Simulation summary

Compound, Case, Method, Remark, Δω_harm (¹¹B→¹⁰B at defect B) [cm⁻¹]
4H-SiC, "complex formed by a B-for-Si substitution and an Al-for-Si substitution, 4H polytype, charge -1, Cs symmetry, local vibrational mode: the 2nd highest of 3, mostly of atoms other than the defect's B, in a phonon gap", DFT-r2SCAN, "its lab check passed, but had no case like this", 2.6